Computed values

Task: estimate the r2SCAN result for Ra2CaBi2 (Cc).
Answer: lattice constant a 5.275 Å, lattice constant b 19.71 Å and lattice constant c 9.079 Å